Computed values

crystal, symmetry, case, functional, remark, result
beta-Si3N4, P63/m, "Ga on Si's site, charge 0, spin 1/2, about Cs symmetry, nucleus: N with 3 Si at 1.74 to 1.76 Å, 2.82 Å from the atom with the most spin, mean of 2 alike", DD-PBE0 on HSE06 geometries, -, isotropic ¹⁴N hfcc 6.91 MHz; b(¹⁴N) in A∥ = a + 2b 5.71 MHz; quadrupolar coupling constant C_Q for nitrogen-14 -1.36 MHz; Voronoi atomic spin population ρ 0.100 electrons
indium phosphide (InP), -, "B at an interstitial site, +1 charge state, excluding phonon scattering by free carriers", r²SCAN + T-matrix and Boltzmann transport, this method missed its lab check on dopants that give free carriers; the defect's scattering is probably a little low, "phonon thermal conductivity at 300 K and a defect density of 1 × 10¹⁷ cm⁻³ 63.1 W/m-K; κ_ph (T = 300 K, n_def = 1 × 10¹⁸ cm⁻³) 56.4 W/m-K; phonon thermal conductivity at 300 K and a defect density of 1 × 10¹⁹ cm⁻³ 38.2 W/m-K; k_ph (300 K, defect conc. 1e20 cm⁻³) 19.8 W/m-K; lattice thermal conductivity (LTC) with 1 × 10^21 defects/cm^3 at T = 300 K 8.90 W/m-K"